crystal; symmetry; system; functional; remark; result
SrCa3Rh; P-1; -; hybrid DFT (HSE06); -; DOS near EF (about ±0.4 eV) 0.563 states/eV per atom
SiGe; C2; (100) surface, 12.3 Å film, hydrogen-capped; hybrid DFT (HSE06); -; "distance between the slab's top and bottom atomic planes, not counting H 11.54 Å; closest contact distance among atoms other than hydrogen 2.338 Å"
NaCr5Se8; C2/m; V_Se (q = 0) center (site 4 of 4), simulation box of 28 atoms; DFT (r2SCAN); -; "M_tot per cell 32 μB; max. atomic spin moment ms 3.530 μB"
CsKCdPb; Ama2; Ba_K center, with 25% barium; DFT (r2SCAN); -; "cell parameter a 6.715 Å; cell parameter along the b axis 8.931 Å; c 11.55 Å; avg. dopant–NN distance (15 neighbors) 4.234 Å; lattice volume change on a per-atom basis -1.229 %"
Pd8SbSe2(100) surface; C2/m; 20.9 Å thick layer; vdW-DF2; -; DOS near EF (about ±0.2 eV) 0.472 states/eV per atom
CdHgZn2Te4; Cm; (010) surface, 11.1 Å film; mBEEF; doubtful: it includes the strain energy of another functional's geometry; surface energy per unit area 0.17 J/m²
V6CuAg3; Amm2; -; PET-OMat-S (machine-learned potential); -; formation energy from the elements 0.15 eV per atom
SrNi2Si2N; I4/mmm; -; vdW-DF2; doubtful: it includes the strain energy of another functional's geometry; formation energy from the elements -0.66 eV per atom